DFT results

| crystal | space group | case | theory | total energy minus that of the C2 configuration in which 54% of pairs are unlike [meV per atom] |
|---|---|---|---|---|
| Si₂SO₃ | P1 | ordered P1 structure with 42% unlike-atom pairs | DFT-HSE06 | 10.85 |